First-principles data

amorphous Al<sub>2</sub>O<sub>3</sub> sandwiched between W(110) electrodes, with extra oxygen at an areal density of 6.2 atoms/nm², interface 1 | DFT-HSE06 (remark: one small model of the interface; this method failed its lab check) | metal–dielectric conduction band offset (CBO) relative to E<sub>F</sub>: 1.41 eV
stack of monoclinic HfO2(010) between Mo(110) electrodes with 5.6 more O per nm², interface 2 | DFT-HSE06 (remark: one small model of the interface; this method failed its lab check) | metal–dielectric conduction band offset (CBO) relative to E<sub>F</sub>: 1.60 eV
a stack of amorphous Al2O3 between TaN(001) electrodes with 4.8 more O per nm², interface 1 | DFT-HSE06 (remark: one small model of the interface; this method failed its lab check) | metal–dielectric conduction band offset (CBO) relative to E<sub>F</sub>: 1.53 eV
a-ZrO<sub>2</sub> dielectric layer contacted on both sides by Pt(111), interface 2 | DFT-r2SCAN (remark: one small model of the interface; the same calculation in HSE06 failed its lab check) | metal–dielectric conduction band offset (CBO) relative to E<sub>F</sub>: 2.60 eV
MIM capacitor stack with an amorphous SiO<sub>2</sub> dielectric, TiN(001) electrodes and 1.7 added O atoms per nm², interface 1 | LAK (remark: one small model of the interface; the same calculation in HSE06 failed its lab check) | metal–dielectric conduction band offset (CBO) relative to E<sub>F</sub>: 2.20 eV
TiN/a-ZrO<sub>2</sub>/TiN metal–insulator–metal (MIM) stack with (001) electrode faces, interface 2 | DFT-HSE06 (remark: one small model of the interface; this method failed its lab check) | metal–dielectric conduction band offset (CBO) relative to E<sub>F</sub>: 1.02 eV
a-HfO<sub>2</sub> dielectric layer contacted on both sides by Ru(0001), interface 2 | DFT-r2SCAN (remark: one small model of the interface; the same calculation in HSE06 failed its lab check) | metal–dielectric conduction band offset (CBO) relative to E<sub>F</sub>: 2.17 eV
stack of monoclinic HfO2(010) between Pt(111) electrodes, interface 1 | DFT-HSE06 (remark: one small model of the interface; run without spin; this method failed its lab check) | metal–dielectric conduction band offset (CBO) relative to E<sub>F</sub>: 2.74 eV
stack of monoclinic HfO2(001) between TaC(001) electrodes, interface 2 | DFT-r2SCAN (remark: one small model of the interface; the same calculation in HSE06 failed its lab check) | metal–dielectric conduction band offset (CBO) relative to E<sub>F</sub>: 0.68 eV
stack of monoclinic HfO2(010) between TiN(001) electrodes with 7.5 more O per nm², interface 1 | LAK (remark: one small model of the interface; the same calculation in HSE06 failed its lab check) | metal–dielectric conduction band offset (CBO) relative to E<sub>F</sub>: 2.04 eV
stack of monoclinic HfO2(001) between Ti3AlC(001) electrodes, interface 2 | DFT-r2SCAN (remark: one small model of the interface; the same calculation in HSE06 failed its lab check) | metal–dielectric conduction band offset (CBO) relative to E<sub>F</sub>: 0.58 eV